formula	system	theory	shortest bond from adsorbate C to surface Co [Å]	largest-magnitude change in C-F bond length on adsorption (signed) [Å]
CF<sub>3</sub> adsorbate on the clean (0001) surface of cobalt	1.19 intact molecules per nm²	r2SCAN+rVV10	1.96	0.112